Simulation summary

Hf2NbCr2C5 (R3m) (spins antiparallel between neighbouring (10-10) planes) was studied in DFT-PBE, where its density ρ equals 9.535 g cm⁻³ and its average nearest-neighbor distance ⟨dNN⟩ equals 2.175 angstrom. Mo3C2 (Pnma) was studied in DFT (LDA), where its electronic DOS in a window of about ±0.4 eV centered on the Fermi energy equals 0.457 states/eV per atom.